Crystal	Space group	Method	Remark	Result
Nd3AsSe3	I4132, #214	derived from a search for surface states (r²SCAN+rVV10)	4f levels left out	share of the crystal's semilocal gap that the face keeps 87 %
Cu4Ac3Si4(114) slab	Immm, #71	DFT (r2SCAN)	-	work function 3.3 eV
ordered Mg0.5Cd0.5Te0.5Se0.5	R3m, #160	hybrid DFT (HSE06)	-	computed band gap 1.8 eV
Al3CuTeS4	P1, #1	derived from HSE06, and from the study of doping limits (r²SCAN, against HSE06's band edges)	-	span between the two doping limits 0.96 eV